RPBE predicts that wolframite-type TaScO4 (P2/c, monoclinic) (remark: doubtful: it includes the strain energy of another functional's geometry) has a relative total energy (P-4m2 phase taken as zero) of -157.5 meV atom⁻¹. GGA-PBEsol gives ordered Hf0.5Zr0.5O2 (P2_1/c, monoclinic) a relative total energy (P-4m2 phase taken as zero) of 29.40 meV atom⁻¹. r²SCAN predicts that ordered Hf0.5Ti0.5O2 (I4_1/a, tetragonal) has a relative total energy (P-4m2 phase taken as zero) of -117.0 meV atom⁻¹. GGA-PBE gives TaLuO4 (P2/c, monoclinic) (remark: doubtful) a relative total energy (P-4m2 phase taken as zero) of -186.1 meV atom⁻¹.